Simulation summary

Mg<sub>2</sub>Pd<sub>6</sub>Au (P4<sub>2</sub>/mnm) by r2SCAN meta-GGA => Au NQCC (absolute value) 159 MHz, highest ν<sub>NQR</sub>(Au) 79.5 MHz
P4/nmm PbClF(001) on P4mm PbTiO3(100) by r²SCAN+rVV10 with HSE06 band edges (remark: this method missed its lab check) => conduction band lineup (film measured from the substrate) -1.18 eV
LiMnInF<sub>6</sub> (P4<sub>2</sub>nm) by r²SCAN + SOC => magnetocrystalline anisotropy coefficient 0.0022 MJ/m³, magnetocrystalline anisotropy energy 0.0015 meV per magnetic atom
europium/gallium nitride (000-1) by r2SCAN meta-GGA => interfacial energy γ -0.41 J/m²
UTiBr<sub>6</sub> (C2/m) by r²SCAN+U+rVV10 shifted to the HSE06 gap => refractive index n (λ = 589 nm) 1.39
Ge<sub>3</sub>TeSe<sub>2</sub> (P3m1), n-type carriers by r²SCAN + SOC (remark: The undoped crystal's own electrons and holes change the coefficient by 10 μV/K or more up to 10¹⁸ per cm³ at 600 K and up to 10¹⁹ at 900 K, and the second set's often at heavier doping and lower temperature too. Those values hang on the gap, and on giving electrons and holes the same relaxation time. r2SCAN usually makes a gap too narrow. HSE06 gives these bands a gap of 0.55 eV) => maximum power factor per unit relaxation time (PF/τ) for Seebeck magnitudes ≥ 100 μV/K at 600 K 45 ×10¹⁰ W/(m K² s)
RbLiPa2S5 (I4/mcm) by r²SCAN shifted to the HSE06 gap => α at 589 nm (direct transitions only) 6.1 per μm
Sc<sub>3</sub>FeGa<sub>3</sub>Sn<sub>2</sub> (P-62m) by r²SCAN + SOC => magnetocrystalline anisotropy coefficient 0.079 MJ/m³, magnetocrystalline anisotropy energy 0.086 meV per magnetic atom